compound, space group, functional, remark, result
Mn3MoCo4, I4/mmm, DFT (PBEsol), doubtful, excess enthalpy over a mechanical mixture of P4/mmm MoCo and P4/mmm MnCo -29.34 meV/atom; Poisson's ratio νH in the Hill approximation 0.249; polycrystalline longitudinal sound velocity 6.780 km s⁻¹; polycrystalline shear wave velocity 3.921 km s⁻¹; Debye temperature (elastic) 583.1 K
MnMo3Co4, I4/mmm, DFT (PBEsol), -, excess enthalpy over a mechanical mixture of P4/mmm MoCo and P4/mmm MnCo 18.06 meV/atom; Poisson's ratio νH in the Hill approximation 0.281; polycrystalline longitudinal sound velocity 6.710 km s⁻¹; polycrystalline shear wave velocity 3.701 km s⁻¹; Debye temperature (elastic) 536.7 K
MnMoCo2, P4/mmm, RPA@PBEsol, doubtful: it includes the strain energy of another functional's geometry, excess enthalpy over a mechanical mixture of P4/mmm MoCo and P4/mmm MnCo -33.28 meV/atom